| formula | case | functional | remark | result |
|---|---|---|---|---|
| a Si vacancy near the interface of SiO2 on Si0.75Ge0.25(001) strained to Si | 3.5 Å into the Si0.75Ge0.25 from interface 1, at a site bonded to 1 Ge + 3 Si | TASK | one site in one model; one charge is only metastable; the defect moves or rebonds away from this site; a nearby site is lower; a lower state of another sort isn't counted; the same calculation in HSE06 missed its lab check | (+2/+1) charge transition level above the VBM of Si0.75Ge0.25 -0.08 eV |
| B on Si's site with added H near the interface of pseudomorphic Si0.75Ge0.25 on Si(001) | 7.6 Å into the Si0.75Ge0.25 from interface 1 | r²SCAN | one site in one model; one charge is only metastable; the passivant doesn't stay bonded at the defect; the same calculation in HSE06 missed its lab check | (0/-1) charge transition level above the VBM of Si0.75Ge0.25 1.42 eV; (0/-2) charge transition level above the VBM of Si0.75Ge0.25 0.82 eV |